Formula; Space group; Method; Result
CrCuF6; P21/c, monoclinic; r2SCAN+U; "highest magnetic moment on any atom 2.17 μ_B; net magnetization 0.13 T"
MnLi2F4; Fd-3m, cubic; r2SCAN+U; formation energy per atom -3.02 eV/atom
Li3Lu3As4; R-3m; r²SCAN; formation energy per atom -1.33 eV/atom
Na2KBO3; Pmmn, orthorhombic; GGA-PBE; theoretical energy gap 2.81 eV